DFT results

compound & symmetry & case & functional & result \\
\hline
MgHg4Te5 & I-4m2 & +2.25% shear strain between [110] and [001] & DFT (PBEsol) & nearest-neighbor distance averaged over all atoms 2.808 Å; smallest first-neighbour distance of magnesium 2.784 Å; largest Mg–ligand distance in the first coordination shell 2.795 Å \\
ScTaSe₂Te₂ & - & 2D slab & DFT (PBE) & nearest-neighbor distance averaged over all atoms 2.696 Å; thickness excluding van der Waals radii 3.726 Å; lattice parameter along the a axis 3.694 Å; lattice parameter b 6.646 Å; avg. NN distance at the Ta site (6 neighbors) 2.682 Å \\
tetragonal MnFeAl₂ & P4/mmm & -1.5% strain along the [100] axis, no transverse cell relaxation & DFT (PBEsol) & nearest-neighbor distance averaged over all atoms 2.466 Å; smallest first-neighbour distance of manganese 2.557 Å; largest Mn–ligand distance in the first coordination shell 2.965 Å \\
tetragonal ZrSiSe & P4/nmm & at the lattice parameters of ZrSiS & DFT (PBEsol) & nearest-neighbor distance averaged over all atoms 2.613 Å; avg. NN distance at the Se site (5 neighbors) 2.712 Å \\